Relaxed structures from a DFT study of B on Al's site next to Ca on Al's site in AlN (P63mc)

They can include metastable forms, forms that only their symmetry keeps from distorting, and reference structures, such as a clean host or a free molecule. Many lattices were held, and may come from another functional. Learned potentials proposed many of the starting structures, and made any amorphous part.

A supercell with the defect (34 Al, 1 B, 1 Ca and 36 N atoms, net moment 1 μB), relaxed in r2SCAN:
72
Lattice="-7.7678 -2.6908 -4.9789 7.7678 2.6908 -4.9789 4.6607 -8.0725 4.9789" pbc="T T T"
N -1.504 -0.827 -8.063
N 1.545 -0.883 -8.042
Al 0.011 -1.783 -7.476
N -1.565 -4.481 -5.605
N 1.513 -4.532 -5.584
N 4.687 -4.477 -5.586
N 2.861 -1.94 -5.616
N -3.115 -1.806 -5.608
N -0.052 -1.813 -5.593
N 4.749 0.732 -5.507
Al 1.545 -6.313 -4.964
Al 4.676 -6.271 -4.975
Al 3.092 -3.715 -4.977
Al -0.009 -3.593 -4.98
Al -1.579 -0.898 -4.971
Al 1.438 -0.85 -4.983
Al 6.269 1.823 -4.966
Al -3.107 -3.59 -4.94
B 5.205 -0.583 -4.828
N 5.044 -0.677 -3.401
N 3.112 -3.858 -3.155
N 1.322 -0.76 -3.162
N -4.649 -6.308 -3.067
N 1.529 -6.329 -3.071
N 4.701 -6.301 -3.084
N 7.788 -6.295 -3.067
N -1.546 -6.244 -3.066
N -3.104 -3.59 -3.052
N -0.008 -3.586 -3.073
N 6.22 -3.572 -3.07
N -1.614 -0.904 -3.069
N 7.859 -0.882 -3.089
Al -4.674 -4.502 -2.563
Ca 3.215 -1.73 -2.646
Al -3.098 -7.156 -2.492
Al -0.017 -7.185 -2.48
Al 6.229 -7.182 -2.491
Al 3.129 -7.139 -2.482
Al 1.545 -4.53 -2.503
Al 4.674 -4.528 -2.489
Al 7.775 -4.5 -2.488
Al -1.57 -4.447 -2.462
Al -3.108 -1.834 -2.455
Al -0.037 -1.773 -2.497
Al 6.32 -1.771 -2.527
Al 9.352 -1.816 -2.49
Al 4.724 0.976 -2.529
N -1.549 -9.855 -0.59
N 3.11 -7.171 -0.579
N 6.224 -7.16 -0.608
N -0.03 -7.142 -0.577
N 1.549 -4.494 -0.6
N 4.673 -4.486 -0.59
N 7.781 -4.542 -0.584
N 10.879 -4.48 -0.599
N 0.021 -1.774 -0.591
N -1.646 -4.319 -0.533
N 3.118 -1.794 -0.392
Al -0.003 -8.963 -0.003
Al 1.548 -6.277 0.002
Al 4.667 -6.268 0.009
Al 7.791 -6.348 0.021
Al -1.589 -6.218 0.02
Al 3.115 -3.591 0.011
Al 6.223 -3.592 -0.007
Al 0.057 -3.547 0.005
Al 1.574 -0.883 0.018
N 1.547 -6.29 1.895
N 7.766 -6.298 1.909
N 4.637 -6.232 1.9
Al 3.105 -7.174 2.476
Al 6.165 -7.148 2.49

A supercell with the defect (34 Al, 1 B, 1 Ca and 36 N atoms, net moment 1 μB), relaxed in HSE06:
72
Lattice="-7.7678 -2.6908 -4.9789 7.7678 2.6908 -4.9789 4.6607 -8.0725 4.9789" pbc="T T T"
N -1.503 -0.825 -8.063
N 1.544 -0.882 -8.042
Al 0.01 -1.783 -7.476
N -1.565 -4.481 -5.606
N 1.512 -4.534 -5.584
N 4.688 -4.476 -5.586
N 2.853 -1.945 -5.623
N -3.117 -1.806 -5.609
N -0.055 -1.814 -5.592
N 4.751 0.727 -5.504
Al 1.544 -6.314 -4.964
Al 4.677 -6.271 -4.975
Al 3.091 -3.721 -4.977
Al -0.01 -3.594 -4.98
Al -1.581 -0.898 -4.972
Al 1.432 -0.848 -4.983
Al 6.271 1.823 -4.966
Al -3.106 -3.59 -4.939
B 5.212 -0.579 -4.825
N 5.045 -0.677 -3.402
N 3.112 -3.856 -3.155
N 1.323 -0.76 -3.162
N -4.649 -6.31 -3.067
N 1.529 -6.33 -3.071
N 4.702 -6.301 -3.084
N 7.789 -6.296 -3.066
N -1.545 -6.243 -3.065
N -3.104 -3.59 -3.051
N -0.007 -3.586 -3.072
N 6.221 -3.571 -3.07
N -1.614 -0.904 -3.069
N 7.861 -0.882 -3.089
Al -4.675 -4.502 -2.573
Ca 3.216 -1.729 -2.642
Al -3.097 -7.156 -2.492
Al -0.017 -7.185 -2.48
Al 6.229 -7.182 -2.492
Al 3.129 -7.138 -2.482
Al 1.546 -4.531 -2.504
Al 4.675 -4.529 -2.49
Al 7.775 -4.501 -2.488
Al -1.569 -4.445 -2.46
Al -3.107 -1.835 -2.453
Al -0.037 -1.772 -2.498
Al 6.322 -1.77 -2.529
Al 9.352 -1.817 -2.489
Al 4.727 0.976 -2.53
N -1.549 -9.855 -0.59
N 3.11 -7.171 -0.578
N 6.225 -7.16 -0.608
N -0.031 -7.141 -0.576
N 1.549 -4.494 -0.6
N 4.673 -4.485 -0.59
N 7.781 -4.544 -0.584
N 10.879 -4.48 -0.599
N 0.021 -1.773 -0.591
N -1.65 -4.314 -0.529
N 3.118 -1.794 -0.389
Al -0.003 -8.963 -0.003
Al 1.548 -6.277 0.002
Al 4.667 -6.267 0.009
Al 7.792 -6.349 0.022
Al -1.588 -6.216 0.021
Al 3.115 -3.592 0.012
Al 6.223 -3.592 -0.007
Al 0.058 -3.546 0.005
Al 1.574 -0.883 0.018
N 1.547 -6.291 1.895
N 7.766 -6.298 1.909
N 4.637 -6.231 1.9
Al 3.105 -7.174 2.475
Al 6.164 -7.147 2.49

A supercell with the defect (34 Al, 1 B, 1 Ca and 36 N atoms, net moment 1 μB), relaxed in PBEsol:
72
Lattice="-7.7678 -2.6908 -4.9789 7.7678 2.6908 -4.9789 4.6607 -8.0725 4.9789" pbc="T T T"
N -1.505 -0.829 -8.063
N 1.549 -0.886 -8.044
Al 0.012 -1.784 -7.479
N -1.564 -4.481 -5.602
N 1.514 -4.529 -5.584
N 4.688 -4.478 -5.587
N 2.897 -1.919 -5.588
N -3.114 -1.805 -5.606
N -0.05 -1.813 -5.593
N 4.743 0.725 -5.508
Al 1.549 -6.311 -4.962
Al 4.674 -6.27 -4.975
Al 3.098 -3.698 -4.981
Al -0.008 -3.592 -4.978
Al -1.577 -0.896 -4.968
Al 1.455 -0.854 -4.986
Al 6.264 1.818 -4.967
Al -3.111 -3.592 -4.945
B 5.186 -0.593 -4.841
N 5.046 -0.676 -3.404
N 3.11 -3.856 -3.151
N 1.326 -0.764 -3.158
N -4.649 -6.302 -3.069
N 1.528 -6.33 -3.069
N 4.7 -6.302 -3.083
N 7.788 -6.293 -3.066
N -1.544 -6.244 -3.066
N -3.11 -3.592 -3.055
N -0.009 -3.587 -3.071
N 6.219 -3.573 -3.069
N -1.615 -0.905 -3.067
N 7.855 -0.883 -3.089
Ca 3.217 -1.731 -2.678
Al -3.098 -7.154 -2.494
Al -0.019 -7.187 -2.479
Al 6.23 -7.183 -2.494
Al 3.128 -7.137 -2.481
Al -4.672 -4.5 -2.525
Al 1.541 -4.531 -2.5
Al 4.676 -4.528 -2.485
Al 7.774 -4.499 -2.488
Al -1.573 -4.449 -2.463
Al -3.111 -1.835 -2.455
Al -0.038 -1.776 -2.495
Al 6.317 -1.774 -2.522
Al 9.354 -1.814 -2.492
Al 4.721 0.975 -2.524
N -1.549 -9.855 -0.587
N 3.11 -7.171 -0.577
N 6.225 -7.158 -0.609
N -0.032 -7.141 -0.575
N 1.546 -4.494 -0.598
N 4.673 -4.486 -0.586
N 7.783 -4.541 -0.582
N 10.878 -4.481 -0.598
N 0.018 -1.776 -0.59
N -1.657 -4.321 -0.535
N 3.119 -1.794 -0.43
Al -0.002 -8.961 -0.001
Al 7.795 -6.351 0.019
Al 1.548 -6.277 0.003
Al 4.669 -6.27 0.01
Al -1.59 -6.214 0.017
Al 0.048 -3.551 0.004
Al 3.113 -3.586 0.004
Al 6.225 -3.592 -0.005
Al 1.578 -0.887 0.01
N 1.548 -6.29 1.897
N 7.764 -6.299 1.91
N 4.637 -6.233 1.902
Al 3.106 -7.175 2.476
Al 6.165 -7.149 2.494

A supercell with the defect (34 Al, 1 B, 1 Ca and 36 N atoms, net moment 1 μB), relaxed in RPBE:
72
Lattice="-7.7678 -2.6908 -4.9789 7.7678 2.6908 -4.9789 4.6607 -8.0725 4.9789" pbc="T T T"
N -1.504 -0.826 -8.063
N 1.548 -0.885 -8.041
Al 0.011 -1.784 -7.479
N -1.566 -4.481 -5.604
N 1.513 -4.529 -5.583
N 4.689 -4.477 -5.587
N 2.893 -1.922 -5.598
N -3.115 -1.806 -5.607
N -0.051 -1.814 -5.593
N 4.739 0.726 -5.509
Al 1.548 -6.311 -4.962
Al 4.674 -6.27 -4.976
Al 3.097 -3.703 -4.98
Al -0.009 -3.593 -4.978
Al -1.578 -0.897 -4.969
Al 1.451 -0.852 -4.987
Al 6.263 1.818 -4.968
Al -3.109 -3.591 -4.942
B 5.191 -0.591 -4.837
N 5.044 -0.677 -3.402
N 3.111 -3.854 -3.151
N 1.324 -0.763 -3.16
N -4.649 -6.304 -3.066
N 1.528 -6.331 -3.069
N 4.701 -6.302 -3.084
N 7.788 -6.293 -3.067
N -1.544 -6.244 -3.067
N -3.106 -3.591 -3.053
N -0.008 -3.587 -3.071
N 6.218 -3.572 -3.068
N -1.616 -0.905 -3.067
N 7.858 -0.883 -3.09
Ca 3.217 -1.729 -2.661
Al -3.096 -7.154 -2.493
Al -0.019 -7.187 -2.48
Al 6.23 -7.182 -2.493
Al 3.129 -7.136 -2.481
Al -4.671 -4.5 -2.541
Al 1.543 -4.531 -2.502
Al 4.675 -4.528 -2.487
Al 7.774 -4.499 -2.488
Al -1.57 -4.449 -2.463
Al -3.112 -1.834 -2.455
Al -0.038 -1.775 -2.496
Al 6.32 -1.773 -2.524
Al 9.354 -1.816 -2.491
Al 4.723 0.977 -2.526
N -1.549 -9.856 -0.588
N 3.11 -7.171 -0.577
N 6.226 -7.157 -0.609
N -0.032 -7.141 -0.575
N 1.546 -4.494 -0.599
N 4.673 -4.486 -0.587
N 7.782 -4.542 -0.583
N 10.878 -4.481 -0.599
N 0.018 -1.776 -0.591
N -1.657 -4.324 -0.536
N 3.117 -1.794 -0.413
Al -0.002 -8.961 -0.003
Al 1.548 -6.277 0.002
Al 4.669 -6.27 0.009
Al 7.794 -6.35 0.02
Al -1.589 -6.215 0.018
Al 0.049 -3.551 0.003
Al 3.113 -3.589 0.007
Al 6.225 -3.592 -0.007
Al 1.575 -0.886 0.014
N 1.547 -6.29 1.896
N 7.764 -6.3 1.911
N 4.636 -6.232 1.901
Al 3.105 -7.175 2.475
Al 6.164 -7.148 2.492
